Simulation summary

At the DFT (r2SCAN) level, AlAsO4 (space group Cmmm) (evaluated at temperature T = 600 K) shows a lattice thermal conductivity κL of 21 W/m-K, a lattice thermal conductivity κ_pure of isotopically pure material of 21 W/m-K, a phonon thermal conductivity for a grain size of 100 nm of 14 W/m-K, a phononic thermal diffusivity of 5.1 mm²/s, a CV/V of 4.08 MJ/(m³ K) and an anharmonic phonon linewidth as a percentage of phonon frequency (weighted by heat capacity) of 1.9.
According to DFT (r2SCAN), the gold phosphide AuP (space group Imma) (evaluated at temperature T = 300 K) has a phononic part of the thermal conductivity for heat flow along the crystallographic a axis of 13 W/m-K, a κL,b of 23 W/m-K and a lattice thermal conductivity κl in the c direction of 7.5 W/m-K.
According to DFT (r2SCAN), the ruthenium oxide Ru2O5 (space group C2/m) (evaluated at temperature T = 600 K) has a lattice thermal conductivity κL of 14 W/m-K, a lattice thermal conductivity κ_pure of isotopically pure material of 14 W/m-K, a phonon thermal conductivity for a grain size of 100 nm of 8.7 W/m-K, a phononic thermal diffusivity of 4.6 mm²/s, a CV/V of 3.04 MJ/(m³ K) and an anharmonic phonon linewidth as a percentage of phonon frequency (weighted by heat capacity) of 2.1.
According to r2SCAN+rVV10, ScInTe3 (space group Cmc21) (at 600 K) has a phononic part of the thermal conductivity for heat flow along the crystallographic a axis of 1.9 W/m-K, a κL,b of 0.35 W/m-K and a lattice thermal conductivity κl in the c direction of 1.4 W/m-K.